With r2SCAN, we obtain for the (100) surface plane of triclinic VO₂ (#2) (d_slab = 4.6 Å) a mean nearest-neighbor separation of 1.702 Å, a film thickness (nucleus to nucleus) of 2.851 Å and a min. internuclear distance of 1.678 Å.

With r2SCAN, we obtain for the (112̄0) surface plane of hexagonal NiCo₂Ir (#187) (d_slab = 3.9 Å) a mean nearest-neighbor separation of 2.364 Å, a film thickness (nucleus to nucleus) of 2.629 Å and a min. internuclear distance of 2.261 Å.

With PBEsol, we obtain for a (100) film of Mg6AuGa (about 7 Å thick ({110} on the underlying tetragonal axes), with Al for the outermost Mg) a mean nearest-neighbor separation of 2.812 Å, a geometric thickness (center to center of the outermost atoms) of 5.335 Å and a distance from a substituted site to the nearest host atom in the film of 2.728 Å.

With HSE06, we obtain for the (110) surface plane of triclinic CuY₃O₆ (#2) (d_slab = 8.6 Å) a mean nearest-neighbor separation of 2.012 Å, a film thickness (nucleus to nucleus) of 7.598 Å and a min. internuclear distance of 1.822 Å.